Calculated properties

Within r2SCAN+rVV10, a-Si0.56Al0.44Ox (remark: a learned potential made the glass) is found to have a mean Z*_Al of 2.69 e, a mean Z*_O of -1.67 e and a mean Z*_Si of 3.18 e.